DFT results

crystal & space group & case & theory & remark & result \\
\hline
bare amorphous Al2O3 & - & reaction Al(OCH3)* + CH3OH(g) → Al(OCH3)2* + H* (on O) at a top Al atom (originally bonded to 3 O), 1.11 nm² cell & ωB97M-V//r2SCAN+rVV10 & not checked against measurements; one patch of a glass that a learned potential made & energy change on ligand uptake -2.62 eV \\
clean (110) surface of molybdenum & - & reaction ZnEt2 → C4H9Zn* + H* (by C-H scission; ZnEt2 = diethylzinc) at a full inhibitor layer of aniline (bound by aniline → C6H6N* + ½ H2; 2.6 per nm²), cell footprint 1.54 nm², gas pressure set to 10 Pa & transition-state theory on r2SCAN+rVV10 & not checked against measurements; assumes that the H is carried off; the inhibitors move aside, over an unknown barrier; with estimated vibrations & common logarithm of the net per-site reaction rate in s⁻¹ at 150 °C, competition from other reactions ignored -13.3; common logarithm of the net per-site reaction rate in s⁻¹ at 250 °C, competition from other reactions ignored -10.7; common logarithm of the net per-site reaction rate in s⁻¹ at 350 °C, competition from other reactions ignored -8.9 \\
dissociation of adsorbed Ru(CH2CHCHCH2) into Ru* and CH2CHCHCH2* on Ru(10-11) & - & - & rev-vdW-DF2 & this method puts whole depositions too far uphill & reaction energy for separately adsorbed reactants and products -0.16 eV \\
third transition state in the aqueous cleavage of the Si-N bond of Si(OH)2-NH in the ring Si(OH)2NH(SiH2NH)3 (a cluster model of silicon nitride) by OH⁻ & - & 3 further explicit waters, etchant at 1 mol/L, associative path; at this point: Si-N breaks and 2 H transfers & B3LYP-D4/C-PCM & - & Si–N(leaving group) distance 2.148 angstrom; imaginary frequency (absolute value) 852 cm-1 \\
an adlayer of atomic F on Si/Ti-terminated C54-TiSi2(131) (axes a < b < c) & - & 1.11 nm² cell & r2SCAN+rVV10//rev-vdW-DF2 & not checked against measurements; the surface itself rearranges; lies above a mixture of thinner and denser layers in rev-vdW-DF2 & E_f per adsorbate at 14.5 nm⁻² (average, referenced to F2(g)) -4.02 eV \\
Rh_6/ZnO(10-10) (wurtzite, bare surface) & - & without surface reaction & PBEsol & the same calculation in r2SCAN+rVV10 missed its lab check; rests on an intact structure that is metastable against reacting with the surface; the flat form isn't level & energy of the heaped or upright form less the flat-lying form -0.82 eV \\
clean Si0.25Ge0.75(001)-2×1 & - & band of the Si-H stretch of SiH bonded to two Ge and Si (one mode per cell) at the reacting site after the step SiH4(g) → SiH3* + H* (at the two atoms of one dimer (bare Si and bare Si)), supercell cross-section 2.5 nm² & PBEsol & not checked against measurements; the product may have lower forms & infrared intensity I⊥ (per cell, field perpendicular to the surface plane) 10 km/mol \\
amorphous InGaZnO4 (a-InGaZnO4) & - & O atom (bonded to 3 Ga; 2.80 Å from the defect) at an O vacancy holding one H (charge +1; as H on metal; the missing O was bonded to 2 In, 1 Ga and 1 Zn; nearest metals Ga at 1.7 Å, In at 2.4 Å, Zn at 2.6 Å, In at 2.8 Å and Zn at 3.2 Å) & r2SCAN & such values missed their lab check; a learned potential made the glass & C_Q(¹⁷O) 5.19 MHz; ηQ 0.31 \\
perovskite-type LaScO3 & - & film orientation: (110), biaxial strain: 0%, SG: P-1, axes: pseudocubic, a ≤ b & PBEsol & the same calculation in r2SCAN+rVV10 missed its lab check; r2SCAN+rVV10 missed a lab check of how strain shifts anatase's soft mode & wavenumber of the soft transverse optical phonon polarised along a 132 cm-1; soft-mode frequency ωs in the b direction 155 cm-1; soft-mode wavenumber along c 155 cm-1; proportion of the ionic dielectric response along a arising from the soft phonon 0.60; relative contribution of the soft mode to the lattice dielectric constant along b 0.30; fractional soft-mode contribution to ε_ion along c 0.28 \\
hexagonal pentatitanium trisilicide & P6_3/mcm & nitrogen displaced off-center from the titanium lattice site, Ti site, Wyckoff position 4d & r2SCAN & not checked against measurements & ΔEf relative to the most stable N site (Ti-rich limit set by E_f = 0 for a native defect) 7.16 eV; ΔEf relative to the most stable N site (Si-rich limit set by E_f = 0 for a native defect) 5.59 eV; formation energy relative to the most stable N site, at the midpoint of the chemical potential range 6.38 eV \\
ferroelectric orthorhombic hafnium dioxide & - & H interstitial (H_i), charge -1, C1 symmetry, local vibrational mode: the 2nd highest of 3 & r2SCAN & - & fractional contribution of the defect's hydrogen atom to the kinetic energy of the mode 0.96 \\
Ga-substituted Ta(110) (one host atom replaced in the top layer) & - & - & RPBE on rescaled rev-vdW-DF2 geometries & the same calculation in rev-vdW-DF2 missed its lab check on pure metals & ΔE_sub (Ga from GaH3(g) − 3/2 H2(g), Ta to Ta(s)) -2.10 eV; impurity segregation energy, E(this site) − E(same site type 4.6 Å deep) -0.72 eV \\
Pca2₁ HfO2 with 6.25% Be on cation sites, compensated by vacancies on 3.12% of O sites & - & fully relaxed Hf30Be2O62 supercell, one special quasi-random structure & r2SCAN & not checked against measurements & bulk modulus K (VRH) 198 GPa; Hill-averaged shear modulus 96 GPa \\
AlN(0001) with 3/4 ML NH2 and 1/4 ML NH3 on the top-layer Al atoms & - & RuO4 adsorbed, simulation cell cross-section 1.00 nm² & r2SCAN+rVV10 & the polar slab has an unscreened field & minimum Ru(molecule)–N(surface) distance 3.24 angstrom; q_Bader of the adsorbed molecule -0.17 e \\
F/Cu(110) with 2.8 F atoms nm⁻² adsorbed on the originally clean surface & - & 0.72 nm^2 surface supercell & r2SCAN+rVV10 & - & q_Cu from Bader analysis before modification, averaged over surface Cu that will bond to 1 added F 0.00 e; mean QTAIM (Bader) atomic charge of surface Cu in the modified surface, 1 added F attached 0.29 e; initial mean bond distance to back-bonded Cu neighbors, intact bonds, for surface Cu that takes up 1 added F 2.474 angstrom; mean d(Cu–Cu) of intact back bonds, post-modification, surface Cu with 1 added F 2.519 angstrom \\
a-InGaZnO (In:Ga:Zn = 3:2:1) & - & Ga atom (bonded to 4 O; to 5 O without the defect; 2.38 Å from the defect) at an O vacancy holding one H (charge +1; as H on metal; the missing O was bonded to 2 In and 2 Ga; nearest metals Ga at 2.1 Å, In at 2.2 Å, In at 2.2 Å, Ga at 2.4 Å and In at 3.5 Å) & r2SCAN & not checked against measurements; a learned potential made the glass; without the cell's charged background, about 0.2 eV higher per unit of positive charge; with the core hole its sign may differ & initial-state gallium 1s core-electron binding energy minus its mean value in the film without defects 0.15 eV; initial-state ΔBE(Ga 1s) vs. the same atom without the defect 0.18 eV \\
amorphous Ga2O3 (a-Ga2O3) & - & O atom (bonded to 3 Ga; 2.93 Å from the defect) at interstitial H (charge +1; as a hydroxyl; nearest metals Ga at 2.3 Å, Ga at 2.6 Å, Ga at 2.7 Å, Ga at 2.8 Å and Ga at 2.9 Å) & HSE06 on r2SCAN geometries & such values missed their lab check; a learned potential made the glass; includes a lasting rearrangement of the glass; the sign means little, as η is near 1 & C_Q(¹⁷O) 5.34 MHz \\
methylated a-SiO2 representing SiOCH, with surface densities of 2.8 nm⁻² for Si-CH3 and 1.4 nm⁻² for OH & - & reaction [C4H12NSi]* + Ru(C6H6)(chd) → [C4H12NSi]Ru(C6H6)* + chd (Ru(C6H6)(chd) = (benzene)(1,3-cyclohexadiene)ruthenium) at a full inhibitor layer of bis(dimethylamino)dimethylsilane (bound by SiMe2(NMe2)2 + H* → SiC4H12N* + C2H7N; 0.7 per nm²), cell footprint 1.45 nm², gas pressure set to 10 Pa & transition-state theory on ωB97M-V//r2SCAN+rVV10 & not checked against measurements; from a constrained structure, not a true saddle; one patch of a glass that a learned potential made; the products lie above the transition state; the slab may have a lower form; with estimated vibrations & decadic logarithm of the rate coefficient in s⁻¹ for reaction out of the adsorbed state at 250 °C -11.4 \\
dipolar dissociation (DD) channel e⁻ + RhF2 → F⁻ + [RhF]⁺ + e⁻ (gas phase) & - & - & B2GP-PLYP-D3(BJ)//ωB97X-D3(BJ) & not checked against measurements & 0 K thermochemical threshold energy 10.18 eV \\
gaseous RhClBr⁺ & - & triplet, cation of: bromochlororhodium & ωB97X-D3(BJ) & a ground state's spin is unsure & harmonic normal-mode frequency no. 1 of 3 counted from the lowest 128 cm-1; harmonic normal-mode frequency no. 2 of 3 counted from the lowest 347 cm-1; harmonic normal-mode frequency no. 3 of 3 counted from the lowest 472 cm-1 \\
Σ5 (310)[001] symmetric tilt grain boundary in rock-salt ZrN & - & - & RPBE & not checked against measurements & interfacial energy of the grain boundary 1.743 J/m² \\
gas-phase dissociative electron attachment e⁻ + In(allyl)2 → In(allyl) + allyl⁻ & - & - & B2GP-PLYP-D3(BJ)//ωB97X-D3(BJ) & not checked against measurements; a structure keeps a stray imaginary mode & 0 K thermochemical threshold energy -0.20 eV \\
[Co(NH3)3(OH)]⁺(aq) & - & tetrahedral, quartet & ωB97M-V/SMD//B3LYP-D4 with 12 explicit outer waters & - & sum of IAO charges on the outer-shell water molecules -0.02 e \\
the reaction Rh(MeCp)(chd)* → Rh(cyclo[CH2CHCHCHCHCH])(MeCp)* + H* on Rh(211) & - & chd: 1,3-cyclohexadiene & rev-vdW-DF2 & this method missed its lab check; DFT didn't follow the whole path & Ea from the adsorbed reactant 0.10 eV; ETS − E(gas-phase reactant) -3.06 eV \\
organosilicate glass (SiCOH) with one methyl group to three Si (modelled as Si30C10O55H30) & - & reaction Si-O + H2O → Si-OH + H-O of one molecule with one Si-O bond, at one 1.64 Å bond picked for a low transition state, with the attacked Si bonded to 3 O and 1 C, and the leaving O to 2 Si at an angle of 124° to the bond & r2SCAN+rVV10 & this method missed its lab check on reaction energies; the glass is a bond-switching model & E(product) − E(empty glass) − E(free molecule) -0.35 eV \\
180° domain wall parallel to (10-10) in Al0.833Ca0.083Si0.083N (wurtzite, P6_3mc) & - & IDB*-type inversion domain wall (zigzag), one random occupation of a 216-site cell & r2SCAN+rVV10 & not checked against measurements & domain-wall energy 244 mJ/m²; average barrier to domain-wall displacement by one step with the wall constrained to stay planar 545 mJ/m² \\
gas-phase dissociative electron attachment e⁻ + GaH2(NHMe) → GaH(NHMe)⁻ + H & - & - & PBE0-D3(BJ)//ωB97X-D3(BJ) & not checked against measurements & 0 K thermochemical threshold energy 2.16 eV \\
single Hf vacancy in a freestanding 1T-HfS2 monolayer & - & - & HSE06 & one charge is never the lowest in HSE06 (negative U); such values missed their lab check & transition level ε(+1/0) measured from the VBM 0.01 eV; transition level ε(+1/0) measured down from the CBM 2.18 eV; absolute (+1/0) transition level (vacuum level = 0) -7.05 eV; transition level ε(0/-1) measured from the VBM 1.93 eV; transition level ε(0/-1) measured down from the CBM 0.26 eV; absolute (0/-1) transition level (vacuum level = 0) -5.13 eV \\
bare NiAl (110) substrate & - & Ti atom (bonded to 4 Cl, and to Ni of the surface) of intact adsorbed TiCl4, surface concentration Γ = 1.08 nm⁻² & r2SCAN ΔSCF on r2SCAN+rVV10 geometries & its lab check passed, but had no case like this; its calibration, in a metal, may not carry over; less sure for a transition metal in a compound & Ti 2p3/2 binding energy (referenced to the Fermi level, calibrated to one measured line) 455.12 eV \\
HNMe2 adsorbed on chlorinated rutile TiO2(110), with 2.6 terminal Cl and 2.6 bridging Cl per nm² & - & adsorbed without dissociation, 0.87/nm² & HSE06-D3//r2SCAN+rVV10 & not checked against measurements; depends on the slab's thickness & adsorption energy (negative if bound) -1.66 eV \\
hexagonal tantalum disilicide & P6_222 & Ni diffusion via vacancies, occupying the Ta lattice site, associated with a missing Ta atom & PBEsol on r2SCAN geometries & not checked against measurements; an upper bound; activation energies built on it missed their lab check & migration energy along [001] 5.17 eV; upper limit on the migration energy for diffusion in all three dimensions 5.40 eV; peak energy of the highest impurity–vacancy exchange step, measured from the most strongly bound impurity–vacancy pair 3.37 eV \\
the aqueous equilibrium [Au(H2O)4]³⁺ ⇌ [Au(OH)(H2O)3]²⁺ + H⁺ & - & - & LC-ωPBE-D3(BJ)/SMD//B3LYP-D4 with no outer waters and a literature proton hydration energy & the same calculation in ωB97M-V/SMD missed its lab check; the method's mean absolute error on like measurements is 4.1 log units & acid dissociation constant (pKa) at 25 °C -16.7 \\